First-principles data

crystal; space group; system; theory; remark; result
amorphous indium gallium zinc oxide with an atomic ratio of In:Ga:Zn = 1:4:1; -; "Ga atom (bonded to 4 O; 3.80 Å from the defect) at an O vacancy (charge 0; the missing O was bonded to 3 Ga; nearest metals Ga at 1.5 Å, Ga at 1.6 Å, Ga at 2.6 Å, Ga at 3.5 Å and Zn at 3.5 Å)"; LAK on r2SCAN geometries; "such values missed their lab check; a learned potential made the glass"; ⁷¹Ga quadrupolar coupling constant C_Q 11.0 MHz
beta-Ga2O3; C2/m; N on O's site next to interstitial H, on the O site with 3 Ga neighbours at a mean 1.87 Å, net spin 1 μB at charge +1 and 0 μB at charge 0, in a metastable form at charge +1; HISS + one-dimensional multiphonon theory with HSE06 coupling; "one charge is never the lowest (negative U); the host also self-traps holes; from an extrapolated curve; other routes probably dominate; such values missed their lab check badly, and real capture can be far faster"; direct multiphonon-emission cross section for valence-band hole capture at 300 K, q = 0 1.3e-16 cm²
amorphous indium gallium zinc oxide with an atomic ratio of In:Ga:Zn = 2:1:3; -; "Zn atom (bonded to 4 O; 3.97 Å from the defect) at interstitial H (charge +1; as a hydroxyl; nearest metals Zn at 2.4 Å, In at 2.7 Å, In at 2.7 Å, Zn at 2.9 Å and Zn at 3.0 Å)"; LAK on r2SCAN geometries; "such values missed their lab check; a learned potential made the glass"; ⁶⁷Zn quadrupolar coupling constant C_Q 15.4 MHz
the reaction PtI2* → PtI* + I* on Pt(111); -; -; rev-vdW-DF2; this method missed its lab check; activation barrier relative to the adsorbed reactant 0.27 eV
titanium at the coincidence-lattice interface of iridium (111) with the aluminum-terminated (0001) face of α-phase Al₂O₃; -; on the highest-compression Ir site, 1 solute per 0.77 nm², 3:1 surface-cell ratio, 30° in-plane rotation, Al₂O₃ under -1.1% and -1.1% strain; r²SCAN; "not checked against measurements; an idealized interface, with no sites tried inside the Al2O3; the cell's two interfaces act on each other across the thin layer"; segregation energy from substitutional solution in bulk iridium (negative when the solute is bound) -0.57 eV
zinc-blende InP; F-43m; Ir on In's site, in its lowest form at each charge; DD-r2SCAN; the spin is unsure; "Ω_rel at q = 0 -16.2 Å3; lowest (most negative or least positive) strain derivative of the formation energy among defect orientations, (001) biaxial tension, q = 0 -5 meV/%; maximum dE_f/dε over defect orientations for biaxial tensile strain in the (001) plane, charge state 0 100 meV/%; strain derivative of the defect formation energy for uniaxial stress along [110] (tensile strain positive), charge state 0, minimum over defect orientations -2 meV/%; rate of change of the formation energy with uniaxial-stress tensile strain along [110], q = 0, highest value over orientations 50 meV/%"
amorphous indium gallium zinc oxide with an atomic ratio of In:Ga:Zn = 10:1:1; -; "O atom (bonded to 3 In; 3.56 Å from the defect) at interstitial H (charge -1; as H on metal; nearest metals Zn at 1.9 Å, Ga at 2.0 Å, In at 2.1 Å, In at 3.1 Å and In at 3.1 Å)"; r²SCAN; "such values missed their lab check; a learned potential made the glass; usually not the lowest form at this charge"; "¹⁷O quadrupolar coupling constant C_Q 5.38 MHz; asymmetry ηQ of the quadrupole coupling tensor 0.12"
dissociation of adsorbed Ta(N(CH₃)₂)5(NH₃) into adsorbed Ta(N(CH₃)₂)5 and adsorbed NH₃ on N-terminated ε-TaN(101̄1); -; -; RPBE//rev-vdW-DF2; this method puts whole depositions too far uphill; surface reaction energy ΔE, each adsorbate in its own cell -1.05 eV